[LAK ΔSCF on r2SCAN geometries] amorphous InGaZnO4 of low density (5.24 g/cm³), In atom (with a share of the trapped electrons; neighbours O at 2.16, 2.18, 2.20 and 2.29 Å; nearest metal Ga at 2.64 Å; 2.96 Å from the defect) at interstitial H (charge -1; as a hydroxyl; nearest metals Zn at 2.7 Å, In at 2.8 Å, Ga at 2.8 Å, In at 3.0 Å and Zn at 3.1 Å) (remark: not checked against measurements; a learned potential made the glass; metals trap two of the electrons, and in HSE06 such forms are almost never as stable as charge +1; includes a lasting rearrangement of the glass; without the cell's charged background, about 0.2 eV higher per unit of positive charge): In 3d core-level binding energy shift relative to the In average in the defect-free film = -0.61 eV